Simulation summary

Calculations on the (100) surface of CsNa2CuS2 (space group I4/mmm) (7.4 Å film) with r2SCAN meta-GGA (remark: doubtful: the cells may differ in a second way, such as a distortion that only some of them made, so their differences needn't come from the stated change) yield an E_vac − E_CBM of 1.85 eV.
Calculations on the (100) surface of In3Ga2P5 (space group C2) (9.0 Å film) with DFT (PBEsol) yield an E_vac − E_CBM of 3.62 eV.